Relaxed structures from a DFT study of interstitial H in amorphous In-Sc oxide (In:Sc = 5:1)

They can include metastable forms and reference structures, such as a clean host or a free molecule. Learned potentials proposed many of the starting structures, and made any amorphous part.

A periodic cell (HIn50O90Sc10, charge +1), relaxed in r2SCAN:
151
Lattice="12.5214 0 0 0 12.5214 0 0 0 12.5214" pbc="T T T"
O 3.412 8.293 0.014
In 8.823 9.579 0.148
O 0.369 3.565 0.186
O 3.6 10.921 0.163
O 7.778 5.141 0.451
O 8.447 1.114 0.755
In 2.437 3.544 0.797
O 2.102 5.712 0.832
O 5.387 6.504 0.944
In 11.545 2.013 0.968
O 8.3 7.722 1.018
O 6.315 3.107 1.056
In 9.634 5.96 1.125
In 12.327 8.48 1.127
Sc 5.383 11.623 1.138
O 4.759 1.022 1.271
O 10.007 3.44 1.311
O 5.777 9.47 1.332
O 11.011 12.316 1.44
O 11.875 6.41 1.633
H 5.021 7.157 1.577
In 3.448 9.502 1.83
O 1.443 12.468 1.816
Sc 6.132 4.904 2.143
O 8.81 10.316 2.105
O 1.521 8.755 2.248
In 9.056 12.406 2.396
O 4.105 4.819 2.639
O 6.802 12.187 2.625
In 6.456 1.723 2.677
O 2.399 2.712 2.695
In 6.913 8.287 2.709
In 3.127 0.634 2.822
In 2.686 6.387 2.77
O 4.12 11.207 2.925
O 11.74 1.853 3.065
O 9.591 5.594 3.122
O 4.059 7.892 3.061
In 12.375 12.307 3.186
O 11.476 8.546 3.277
In 9.952 3.299 3.437
O 6.834 6.294 3.363
In 11.524 6.305 3.749
O 8.666 1.518 3.761
O 6.464 3.524 3.771
In 9.781 9.644 3.837
O 4.699 1.337 4.107
In 0.782 2.75 4.184
In 4.082 3.418 4.159
O 1.133 6.658 4.232
O 10.439 11.706 4.243
O 11.76 4.25 4.282
O 8.403 8.162 4.272
In 0.849 8.881 4.265
In 5.792 11.252 4.279
O 1.66 0.757 4.441
O 5.997 9.158 4.618
O 0.522 10.919 4.643
Sc 8.352 6.09 4.715
O 2.267 3.85 5.221
O 9.028 4.095 5.161
Sc 4.3 8.209 5.164
O 7.713 11.182 5.18
O 3.862 6.248 5.365
O 2.58 9.179 5.355
In 8.766 0.385 5.713
Sc 7.267 3.241 5.75
O 10.529 6.38 5.666
O 4.485 11.566 5.921
In 2.196 11.939 5.933
In 1.898 5.81 6.039
O 9.863 9.449 6.031
O 5.089 3.202 6.071
In 7.674 9.269 6.122
In 11.465 10.777 6.099
O 12.501 2.508 6.229
O 6.967 5.298 6.193
In 4.906 1.081 6.323
O 6.99 1.304 6.408
In 10.936 4.298 6.356
O 12.45 8.863 6.499
O 9.731 2.128 6.781
In 4.909 5.139 6.759
O 2.884 1.247 7.117
In 1.73 3.06 7.242
In 10.584 7.811 7.185
O 10.088 11.989 7.225
O 0.317 12.057 7.181
In 11.489 1.126 7.346
O 0.357 4.979 7.25
O 4.541 8.556 7.261
O 8.335 7.487 7.355
In 1.865 9.009 7.363
O 3.107 4.56 7.745
O 2.217 7.071 7.779
O 2.623 10.898 7.759
In 4.847 10.576 7.983
O 6.96 9.957 8.057
O 9.789 4.71 8.161
In 7.663 5.454 8.201
O 7.359 3.303 8.279
O 5.163 0.156 8.471
O 5.457 5.694 8.682
In 9.351 2.63 8.903
In 0.877 6.062 9.034
O 11.471 7.076 9.022
In 4.252 7.439 9.047
Sc 6.524 1.663 9.078
O 9.892 9.291 9.142
In 0.884 11.364 9.086
In 3.326 1.062 9.216
O 11.393 2.019 9.185
In 7.954 8.486 9.215
In 9.611 11.397 9.207
O 8.376 0.604 9.433
O 1.921 2.763 9.393
O 0.997 9.267 9.435
In 3.704 4.267 9.735
O 4.74 2.473 9.809
O 4.045 9.474 9.911
O 8.239 6.446 10.007
O 11.562 11.282 9.981
In 10.274 5.417 10.099
O 2.798 6.167 10.234
O 2.247 12.257 10.276
O 12.452 4.83 10.416
In 11.609 8.732 10.394
In 0.231 2.682 10.633
O 9.46 3.535 10.806
O 5.315 7.241 10.942
O 6.799 1.958 11.14
O 7.417 8.909 11.204
In 2.17 9.333 11.249
In 7.813 0.153 11.535
O 9.359 11.297 11.459
In 5.314 9.436 11.646
O 0.565 7.721 11.717
O 6.209 11.435 11.846
O 12.348 0.966 11.854
O 4.102 4.258 11.919
O 10.667 6.298 11.897
In 7.14 6.791 11.868
Sc 11.469 11.543 12.048
O 2.895 1.861 12.104
Sc 4.983 2.347 12.135
Sc 3.755 6.347 12.095
O 0.771 10.645 12.127
Sc 0.129 5.715 12.378
O 10.92 9.384 12.375
In 2.029 12.451 12.36
In 8.254 3.121 12.49

A periodic cell (HIn50O90Sc10, charge +1), relaxed in HSE06:
151
Lattice="12.5214 0 0 0 12.5214 0 0 0 12.5214" pbc="T T T"
O 3.37 8.263 0.037
In 8.813 9.596 0.13
O 0.348 3.568 0.167
O 3.636 10.905 0.172
O 7.815 5.146 0.45
In 2.387 3.516 0.783
O 8.248 1.118 0.885
O 2.113 5.685 0.875
O 5.392 6.464 0.9
In 11.57 1.996 0.984
O 6.25 3.165 0.977
O 8.298 7.735 1
In 9.622 6.011 1.137
In 12.311 8.478 1.12
O 4.802 0.974 1.241
Sc 5.403 11.563 1.184
O 9.99 3.336 1.338
H 5.154 7.296 1.333
O 5.735 9.369 1.355
O 10.988 12.334 1.434
O 11.895 6.428 1.624
In 3.399 9.502 1.83
O 1.449 12.51 1.795
Sc 6.167 4.905 2.141
O 8.809 10.291 2.108
O 1.407 9.043 2.222
In 6.474 1.689 2.535
In 9.059 12.377 2.451
O 2.409 2.723 2.691
O 4.186 4.811 2.709
In 6.948 8.29 2.73
O 6.794 12.147 2.686
In 3.144 0.618 2.811
In 2.755 6.303 2.804
O 4.126 11.194 2.926
O 11.789 1.823 3.069
O 9.64 5.597 3.108
O 3.91 7.936 3.122
In 12.384 12.277 3.158
O 6.888 6.296 3.341
O 11.487 8.492 3.308
In 9.986 3.25 3.442
O 6.599 3.46 3.646
In 11.57 6.274 3.738
O 8.751 1.462 3.847
In 9.818 9.605 3.825
O 4.717 1.349 4.069
In 4.044 3.371 4.14
In 0.797 2.722 4.203
O 1.166 6.67 4.205
In 0.854 8.915 4.246
O 10.46 11.628 4.192
O 11.784 4.223 4.279
O 8.409 8.172 4.287
In 5.783 11.237 4.313
O 1.718 0.761 4.44
O 5.987 9.144 4.643
Sc 8.408 6.082 4.694
O 0.514 10.955 4.661
O 9.079 4.082 5.132
O 2.263 3.87 5.217
Sc 4.254 8.243 5.165
O 2.549 9.241 5.35
O 7.665 11.212 5.282
O 3.862 6.284 5.41
Sc 7.271 3.246 5.581
O 10.566 6.362 5.656
In 8.732 0.404 5.782
O 4.475 11.605 5.924
In 2.184 11.952 5.944
O 5.114 3.239 5.973
In 1.897 5.827 6.031
O 9.875 9.453 6.027
O 7.026 5.25 6.137
In 7.696 9.272 6.127
In 11.464 10.787 6.102
O 0.003 2.493 6.246
In 4.926 1.109 6.295
O 6.987 1.385 6.44
In 10.946 4.287 6.355
O 12.46 8.893 6.521
In 4.946 5.142 6.744
O 9.745 2.137 6.821
O 2.918 1.289 7.1
In 10.609 7.81 7.149
In 1.748 3.085 7.232
O 0.377 4.962 7.244
O 10.087 11.997 7.23
O 0.306 12.069 7.206
O 4.348 8.625 7.286
In 11.489 1.134 7.361
O 8.394 7.488 7.35
In 1.908 9.017 7.36
O 3.188 4.517 7.773
O 2.146 7.055 7.763
O 2.608 10.936 7.767
O 6.876 9.847 8.036
In 4.826 10.592 7.975
O 9.815 4.705 8.171
In 7.698 5.46 8.156
O 7.358 3.342 8.441
O 5.172 0.155 8.468
O 5.587 5.912 8.524
In 9.336 2.64 8.921
In 0.818 6.093 9.017
O 11.437 7.111 9.025
Sc 6.515 1.686 9.11
In 4.255 7.442 9.05
In 0.888 11.357 9.099
In 3.335 1.041 9.169
O 11.356 1.989 9.204
In 7.96 8.466 9.206
O 9.847 9.348 9.194
In 9.627 11.44 9.239
O 1.872 2.746 9.39
O 1.002 9.268 9.431
O 8.361 0.595 9.463
O 4.7 2.465 9.83
In 3.516 4.181 9.794
O 8.252 6.437 10.002
O 4.028 9.46 9.951
O 11.567 11.263 9.991
In 10.248 5.413 10.115
O 2.792 6.167 10.212
O 2.223 12.315 10.259
O 12.45 4.84 10.404
In 11.6 8.781 10.373
In 0.172 2.681 10.625
O 9.471 3.516 10.837
O 5.299 7.229 10.952
O 6.775 1.92 11.159
O 7.418 8.88 11.197
In 2.153 9.289 11.247
O 9.371 11.353 11.51
In 7.793 0.154 11.583
O 0.537 7.726 11.711
In 5.311 9.414 11.651
In 7.143 6.772 11.843
O 12.314 0.98 11.851
O 4.007 4.243 11.905
O 10.669 6.243 11.92
O 6.29 11.342 11.933
O 2.896 1.836 12.147
Sc 4.955 2.343 12.118
Sc 3.737 6.334 12.082
O 0.797 10.672 12.067
Sc 11.484 11.558 12.053
Sc 0.118 5.719 12.376
O 10.918 9.395 12.369
In 2.072 12.417 12.35
In 8.245 3.124 12.501

A periodic cell (HIn50O90Sc10, charge -1), relaxed in r2SCAN:
151
Lattice="12.5214 0 0 0 12.5214 0 0 0 12.5214" pbc="T T T"
In 8.766 9.568 0.146
O 3.66 10.93 0.116
O 0.386 3.556 0.243
O 3.274 8.245 0.163
O 7.842 5.131 0.41
O 8.864 1.128 0.535
In 11.481 1.988 0.937
In 2.453 3.559 0.859
O 2.089 5.713 0.91
O 5.516 6.515 0.936
O 8.272 7.727 1.049
O 6.418 3.044 1.118
In 9.63 6.017 1.112
In 12.242 8.486 1.248
Sc 5.432 11.616 1.166
O 4.764 1.025 1.328
O 10.065 3.534 1.291
O 5.745 9.505 1.323
O 11.111 12.265 1.379
O 11.815 6.397 1.65
In 3.474 9.514 1.835
O 1.519 12.332 1.798
O 8.894 10.395 2.027
Sc 6.107 4.914 2.057
O 1.47 8.898 2.283
In 9.141 12.441 2.299
O 4.089 4.801 2.629
In 6.559 8.073 2.638
O 6.866 12.226 2.603
O 2.404 2.678 2.736
In 3.132 0.605 2.83
In 6.436 1.721 2.794
In 2.787 6.436 2.791
O 11.763 1.828 3.03
O 4.169 11.206 2.958
O 9.582 5.619 3.129
In 12.411 12.268 3.138
O 4.029 8.002 3.232
O 11.437 8.531 3.332
In 9.964 3.355 3.403
O 6.789 6.176 3.415
O 8.732 1.556 3.616
O 6.372 3.526 3.815
In 11.508 6.304 3.796
In 9.656 9.628 3.795
O 4.659 1.322 4.142
In 0.777 2.706 4.205
In 4.078 3.42 4.182
O 1.15 6.672 4.222
O 8.295 8.133 4.219
O 10.441 11.71 4.186
O 11.759 4.23 4.303
In 0.875 8.871 4.318
In 5.841 11.226 4.296
O 1.659 0.702 4.442
O 0.513 10.901 4.642
Sc 8.328 6.108 4.724
O 5.975 9.153 4.706
O 8.988 4.083 5.137
O 7.797 11.126 5.074
O 2.255 3.873 5.223
Sc 4.291 8.281 5.348
O 3.866 6.295 5.44
O 2.542 9.201 5.545
In 8.841 0.388 5.558
Sc 7.231 3.266 5.749
O 10.518 6.334 5.706
O 7.012 1.278 6.046
In 1.893 5.839 6.046
O 9.883 9.379 5.97
In 11.442 10.749 6.046
O 4.52 11.53 5.981
In 2.164 11.914 5.996
O 5.048 3.201 6.129
In 7.713 9.258 6.133
O 12.513 2.422 6.232
O 6.929 5.323 6.226
In 4.923 1.078 6.315
In 10.902 4.22 6.372
O 12.415 8.802 6.466
O 9.794 2.134 6.759
In 4.885 5.134 6.816
O 2.847 1.258 7.09
O 10.072 12.001 7.096
In 1.705 3.077 7.242
O 0.363 4.949 7.232
In 10.59 7.78 7.222
O 0.305 11.95 7.224
In 11.51 1.051 7.434
O 8.314 7.462 7.372
O 4.838 8.585 7.39
In 1.685 9.045 7.523
O 3.066 4.595 7.795
O 2.229 7.111 7.817
O 2.602 10.893 7.849
O 7.657 10.186 8.098
In 4.757 10.649 8.073
O 7.324 3.266 8.209
O 9.732 4.691 8.153
In 7.64 5.452 8.221
O 5.185 0.368 8.377
O 5.416 5.648 8.763
In 9.351 2.601 8.858
In 0.935 5.944 9.046
O 11.509 6.897 8.99
In 9.406 11.253 8.988
O 11.468 2.259 9.083
In 4.177 7.419 9.082
In 3.317 1.143 9.171
Sc 6.501 1.736 9.184
O 10.046 9.143 9.163
In 8.034 8.461 9.253
In 0.754 11.356 9.263
O 8.351 0.649 9.375
O 1.938 2.831 9.409
O 0.704 9.253 9.461
H 5.665 10.519 9.616
In 3.711 4.299 9.82
O 11.336 11.756 9.804
O 4.72 2.503 9.935
O 8.212 6.415 10.037
O 3.597 9.266 9.99
In 10.278 5.346 10.102
O 2.199 12.4 10.226
O 2.759 6.121 10.326
O 12.459 4.816 10.496
In 11.474 8.389 10.539
In 0.261 2.681 10.656
O 9.454 3.501 10.772
O 5.257 7.359 10.94
O 6.814 1.955 11.215
O 7.383 8.896 11.199
In 1.999 9.165 11.31
O 9.309 11.168 11.335
In 7.914 0.161 11.466
In 5.228 9.593 11.463
O 12.337 0.995 11.836
O 10.665 6.427 11.823
O 0.534 7.683 11.843
O 0.727 10.763 11.838
In 7.063 6.817 11.918
O 6.309 11.498 11.924
Sc 11.368 11.579 11.887
O 4.141 4.259 12.037
O 2.897 1.867 12.168
Sc 4.988 2.339 12.207
Sc 3.892 6.405 12.253
In 2.047 12.438 12.323
O 10.92 9.398 12.405
In 8.304 3.125 12.5
Sc 0.169 5.675 12.455

A periodic cell (HIn50O90Sc10, charge -1), relaxed in HSE06:
151
Lattice="12.5214 0 0 0 12.5214 0 0 0 12.5214" pbc="T T T"
In 8.79 9.575 0.137
O 3.667 10.902 0.136
O 0.393 3.561 0.227
O 3.25 8.221 0.18
O 7.883 5.122 0.407
O 8.609 1.085 0.626
In 2.439 3.536 0.832
O 2.099 5.69 0.931
O 5.516 6.45 0.885
In 11.57 1.987 0.974
O 8.29 7.732 1.039
O 6.368 3.08 1.076
In 9.633 6.031 1.114
In 12.25 8.477 1.238
Sc 5.433 11.575 1.19
O 4.783 0.995 1.308
O 10.06 3.419 1.315
O 5.744 9.474 1.393
O 11.08 12.313 1.367
O 11.836 6.399 1.644
In 3.473 9.483 1.845
O 1.494 12.423 1.771
O 8.895 10.375 2.034
Sc 6.124 4.922 2.06
O 1.415 9.061 2.258
In 9.124 12.424 2.316
In 6.405 1.705 2.712
O 2.416 2.695 2.723
O 4.137 4.806 2.678
In 6.681 8.117 2.672
O 6.837 12.209 2.65
In 3.133 0.606 2.82
In 2.799 6.373 2.812
O 4.151 11.202 2.954
O 11.809 1.809 3.053
O 9.614 5.613 3.114
In 12.415 12.249 3.128
O 3.924 7.996 3.263
O 11.464 8.496 3.337
In 9.977 3.312 3.415
O 6.829 6.199 3.395
O 8.787 1.504 3.679
O 6.421 3.485 3.766
In 11.532 6.279 3.79
In 9.716 9.604 3.78
O 4.657 1.333 4.127
In 0.795 2.698 4.219
In 4.071 3.402 4.174
O 1.156 6.669 4.214
O 8.322 8.152 4.214
O 10.477 11.638 4.155
O 11.755 4.21 4.31
In 0.895 8.888 4.29
In 5.814 11.21 4.31
O 1.684 0.71 4.435
Sc 8.363 6.102 4.708
O 5.981 9.145 4.727
O 0.534 10.916 4.659
O 8.995 4.084 5.113
O 7.745 11.166 5.14
O 2.256 3.884 5.213
Sc 4.281 8.271 5.344
O 3.874 6.295 5.469
In 8.801 0.405 5.597
O 2.52 9.146 5.55
Sc 7.218 3.281 5.69
O 10.524 6.334 5.697
In 1.903 5.847 6.048
O 9.892 9.388 5.962
In 11.444 10.764 6.04
O 4.495 11.556 5.978
In 2.139 11.96 6.012
O 7.011 1.326 6.12
O 5.055 3.222 6.087
In 7.745 9.293 6.146
O 0.011 2.424 6.242
O 6.952 5.318 6.219
In 4.926 1.093 6.308
In 10.893 4.226 6.373
O 12.395 8.827 6.479
O 9.804 2.162 6.776
In 4.902 5.134 6.817
O 2.851 1.282 7.087
O 10.074 12.021 7.083
In 1.71 3.094 7.238
O 0.37 4.956 7.221
In 10.593 7.784 7.209
O 0.288 11.975 7.235
In 11.503 1.073 7.425
O 8.331 7.478 7.379
O 4.772 8.598 7.392
In 1.67 9.036 7.507
O 3.084 4.583 7.785
O 2.196 7.106 7.822
O 2.57 10.889 7.825
O 7.715 10.178 8.121
In 4.703 10.659 8.051
O 9.743 4.7 8.165
In 7.649 5.457 8.216
O 7.33 3.294 8.264
O 5.163 0.399 8.365
O 5.418 5.683 8.741
In 9.338 2.611 8.868
In 0.91 5.95 9.037
O 11.498 6.908 8.995
In 9.418 11.27 8.991
O 11.438 2.235 9.094
In 4.171 7.432 9.085
In 3.311 1.166 9.165
Sc 6.492 1.743 9.174
O 10.065 9.158 9.184
In 8.074 8.461 9.264
In 0.758 11.359 9.26
O 8.344 0.648 9.388
O 1.916 2.836 9.403
O 0.729 9.265 9.465
H 5.67 10.528 9.539
In 3.688 4.306 9.806
O 11.344 11.727 9.813
O 4.706 2.526 9.917
O 8.211 6.414 10.034
O 3.606 9.274 10.019
In 10.262 5.346 10.116
O 2.2 12.413 10.208
O 2.761 6.13 10.307
O 12.459 4.818 10.488
In 11.506 8.418 10.519
In 0.233 2.685 10.635
O 9.436 3.499 10.783
O 5.258 7.377 10.943
O 6.776 1.925 11.198
O 7.407 8.879 11.204
In 2.007 9.168 11.327
In 5.239 9.578 11.446
O 9.313 11.201 11.366
In 7.858 0.134 11.467
O 12.305 1.018 11.819
O 10.679 6.382 11.843
O 0.531 7.686 11.834
O 0.743 10.777 11.828
In 7.064 6.806 11.919
O 6.297 11.42 11.936
Sc 11.378 11.599 11.883
O 4.081 4.248 12.008
O 2.912 1.838 12.175
Sc 4.975 2.344 12.184
Sc 3.884 6.396 12.241
In 2.088 12.411 12.312
Sc 0.17 5.679 12.445
O 10.935 9.395 12.399
In 8.297 3.1 12.511

A periodic cell (HIn50O90Sc10, charge +1), relaxed in r2SCAN:
151
Lattice="12.5214 0 0 0 12.5214 0 0 0 12.5214" pbc="T T T"
O 3.513 8.411 0.055
In 8.894 9.505 0.079
O 0.46 3.608 0.222
O 3.634 10.977 0.202
O 7.864 5.079 0.418
O 8.496 1.075 0.695
In 2.53 3.613 0.863
O 2.174 5.796 0.869
O 8.425 7.669 0.931
In 11.627 2.047 0.977
O 6.374 3.057 1.05
O 5.571 6.584 0.97
In 9.69 5.946 1.068
Sc 5.33 11.725 1.14
In 12.242 8.424 1.181
O 4.741 1.077 1.301
O 10.066 3.426 1.288
O 11.055 12.321 1.378
O 6.161 9.617 1.52
O 11.871 6.343 1.615
H 7.054 10.018 1.705
In 3.242 9.623 1.838
O 1.503 12.318 1.819
Sc 6.135 4.878 2.014
O 8.778 10.358 1.982
O 1.416 8.81 2.284
In 9.104 12.412 2.345
O 4.085 4.766 2.557
O 6.798 12.181 2.622
In 6.474 1.704 2.706
O 2.388 2.669 2.714
In 2.807 6.42 2.823
In 6.361 7.939 2.808
In 3.106 0.617 2.855
O 4.136 11.195 2.916
O 11.762 1.811 3.065
O 9.583 5.56 3.092
O 4.054 8.058 3.094
In 12.361 12.26 3.132
O 11.363 8.487 3.264
In 9.944 3.295 3.413
O 6.767 6.062 3.463
O 8.671 1.518 3.704
In 11.507 6.248 3.746
O 6.377 3.473 3.778
In 9.585 9.564 3.762
O 4.679 1.288 4.134
In 4.104 3.39 4.144
In 0.786 2.696 4.215
O 1.136 6.667 4.203
O 8.199 8.101 4.217
O 10.33 11.653 4.163
O 11.753 4.202 4.296
In 0.738 8.851 4.305
In 5.785 11.222 4.282
O 1.65 0.682 4.452
O 0.403 10.889 4.6
Sc 8.358 6.056 4.715
O 5.884 9.132 4.725
O 8.991 4.049 5.144
O 2.281 3.847 5.202
O 7.686 11.131 5.17
O 3.824 6.298 5.312
Sc 4.17 8.308 5.303
O 2.455 9.296 5.425
In 8.757 0.364 5.649
Sc 7.218 3.242 5.743
O 10.495 6.326 5.654
O 4.466 11.526 5.939
In 1.868 5.798 6.016
O 9.787 9.372 5.964
In 11.356 10.743 6.031
In 2.16 11.864 5.954
O 5.051 3.202 6.106
In 7.605 9.214 6.127
O 0.014 2.434 6.236
O 6.951 5.295 6.219
In 4.892 1.057 6.319
O 6.987 1.29 6.327
In 10.909 4.218 6.361
O 12.359 8.816 6.452
In 4.882 5.171 6.729
O 9.79 2.107 6.771
O 2.869 1.227 7.113
In 1.745 3.057 7.236
O 0.345 4.934 7.218
In 10.539 7.761 7.169
O 0.277 11.94 7.17
O 10.037 11.965 7.174
O 4.548 8.538 7.31
In 11.517 1.059 7.385
O 8.317 7.469 7.385
In 1.69 9.028 7.431
O 3.075 4.621 7.741
O 2.175 7.097 7.75
O 2.591 10.867 7.813
In 4.812 10.579 7.991
O 6.94 9.941 8.082
O 9.768 4.699 8.155
In 7.643 5.433 8.229
O 7.371 3.275 8.269
O 5.172 0.168 8.462
O 5.425 5.677 8.683
In 9.378 2.609 8.882
In 0.926 5.97 9.002
O 11.492 6.984 8.962
Sc 6.534 1.661 9.091
O 11.467 2.144 9.124
In 4.205 7.432 9.072
In 3.35 1.115 9.198
In 7.953 8.471 9.238
O 9.931 9.255 9.186
In 0.864 11.386 9.156
In 9.598 11.365 9.17
O 8.383 0.594 9.413
O 1.972 2.825 9.391
O 0.85 9.273 9.461
In 3.755 4.33 9.748
O 4.764 2.517 9.816
O 3.955 9.488 9.91
O 11.514 11.661 9.91
O 8.234 6.431 10.033
In 10.29 5.377 10.094
O 2.811 6.193 10.278
O 2.268 12.338 10.26
O 12.489 4.827 10.443
In 11.558 8.473 10.468
In 0.294 2.696 10.633
O 9.502 3.506 10.793
O 5.32 7.298 10.917
O 6.81 1.919 11.139
O 7.377 8.942 11.205
In 2.128 9.274 11.239
O 9.358 11.244 11.41
In 7.821 0.103 11.507
In 5.287 9.493 11.57
O 10.756 6.426 11.805
O 0.637 7.736 11.795
O 12.438 1.015 11.879
In 7.141 6.789 11.923
O 6.167 11.444 11.854
O 4.195 4.311 11.958
O 0.814 10.735 11.972
Sc 11.484 11.576 11.965
O 2.926 1.925 12.124
Sc 5.006 2.378 12.121
Sc 3.95 6.412 12.244
O 10.997 9.414 12.343
In 2.036 12.517 12.341
Sc 0.241 5.711 12.385
In 8.305 3.075 12.475

A periodic cell (HIn50O90Sc10, charge +1), relaxed in HSE06:
151
Lattice="12.5214 0 0 0 12.5214 0 0 0 12.5214" pbc="T T T"
O 3.495 8.402 0.06
In 8.905 9.525 0.058
O 0.455 3.602 0.191
O 3.677 10.966 0.221
O 7.867 5.074 0.433
O 8.382 1.075 0.766
In 2.503 3.602 0.838
O 8.496 7.666 0.848
O 2.184 5.781 0.878
In 11.651 2.046 0.976
O 6.338 3.083 1.018
O 5.57 6.569 0.963
In 9.688 5.936 1.078
In 12.233 8.404 1.162
Sc 5.368 11.681 1.185
O 4.782 1.04 1.297
O 10.059 3.364 1.305
O 11.057 12.326 1.391
O 11.908 6.348 1.621
O 6.205 9.593 1.608
In 3.217 9.624 1.832
H 7.113 9.961 1.771
O 1.52 12.358 1.795
Sc 6.147 4.883 2.009
O 8.796 10.348 1.976
O 1.358 8.918 2.268
In 9.11 12.399 2.362
In 6.485 1.69 2.644
O 4.117 4.787 2.6
O 2.403 2.682 2.698
O 6.798 12.171 2.686
In 3.129 0.62 2.836
In 2.805 6.387 2.826
In 6.287 7.932 2.884
O 4.136 11.178 2.922
O 11.809 1.804 3.052
O 9.614 5.563 3.086
O 4.007 8.052 3.097
In 12.387 12.262 3.106
O 11.354 8.463 3.267
In 9.964 3.273 3.417
O 6.799 6.068 3.449
O 8.712 1.504 3.725
O 6.41 3.447 3.721
In 11.533 6.229 3.735
In 9.595 9.542 3.756
O 4.674 1.306 4.122
In 4.103 3.38 4.126
In 0.807 2.686 4.216
O 1.148 6.681 4.194
O 8.184 8.118 4.242
O 10.273 11.627 4.171
O 11.757 4.183 4.302
In 0.71 8.878 4.29
In 5.77 11.198 4.306
O 1.679 0.671 4.431
O 0.348 10.912 4.587
Sc 8.386 6.062 4.697
O 5.846 9.108 4.774
O 8.998 4.057 5.115
O 2.285 3.857 5.186
O 3.818 6.317 5.347
Sc 4.113 8.316 5.31
O 7.624 11.137 5.259
O 2.421 9.332 5.388
In 8.742 0.352 5.641
O 10.513 6.324 5.642
Sc 7.207 3.259 5.651
O 4.458 11.555 5.943
In 1.855 5.789 6.007
O 9.789 9.378 5.968
In 11.342 10.758 6.038
In 2.158 11.905 5.963
O 5.065 3.226 6.058
In 7.613 9.206 6.139
O 0.067 2.407 6.229
O 6.973 5.287 6.213
In 4.92 1.074 6.301
O 7.005 1.335 6.298
In 10.895 4.22 6.357
O 12.36 8.852 6.463
In 4.894 5.174 6.722
O 9.827 2.155 6.782
O 2.903 1.253 7.101
In 10.549 7.763 7.142
In 1.765 3.068 7.228
O 0.333 4.909 7.206
O 0.271 11.957 7.175
O 10.038 11.996 7.179
O 4.354 8.573 7.331
In 11.524 1.082 7.362
O 8.35 7.473 7.4
In 1.73 9.027 7.403
O 3.1 4.605 7.734
O 2.072 7.072 7.711
O 2.582 10.889 7.794
In 4.789 10.591 7.978
O 6.838 9.831 8.067
O 9.778 4.707 8.17
In 7.65 5.428 8.223
O 7.38 3.284 8.349
O 5.182 0.182 8.454
O 5.44 5.727 8.646
In 9.379 2.617 8.885
In 0.865 5.985 8.98
O 11.454 7.031 8.981
Sc 6.533 1.675 9.126
In 4.222 7.441 9.092
In 0.895 11.392 9.139
In 3.363 1.131 9.175
O 11.438 2.061 9.154
In 7.958 8.469 9.243
O 9.891 9.317 9.212
In 9.638 11.42 9.202
O 8.38 0.59 9.438
O 1.961 2.819 9.383
O 0.895 9.284 9.439
In 3.716 4.332 9.745
O 4.753 2.534 9.82
O 3.952 9.492 9.931
O 11.557 11.537 9.942
O 8.225 6.431 10.034
In 10.261 5.383 10.107
O 2.823 6.215 10.247
O 2.263 12.382 10.239
O 12.491 4.817 10.411
In 11.588 8.592 10.403
In 0.276 2.684 10.61
O 9.482 3.496 10.799
O 5.328 7.304 10.934
O 6.786 1.887 11.156
O 7.379 8.952 11.198
In 2.124 9.235 11.234
In 7.813 0.1 11.538
O 9.387 11.298 11.45
In 5.286 9.493 11.563
O 0.6 7.731 11.758
O 12.425 1.017 11.873
O 4.144 4.308 11.94
O 10.77 6.291 11.854
In 7.152 6.797 11.935
O 6.21 11.394 11.911
O 0.858 10.73 11.97
Sc 11.522 11.575 11.988
Sc 4.994 2.377 12.123
O 2.945 1.902 12.156
Sc 3.953 6.408 12.243
O 11.01 9.413 12.322
In 2.083 12.491 12.326
Sc 0.22 5.702 12.364
In 8.297 3.073 12.483
